First-principles data

Al2N4OSiW (P3m1) by HSE06 => computed smallest direct gap 1.58 eV
BeO3Zr (R-3c) by HSE06 => computed smallest direct gap 6.07 eV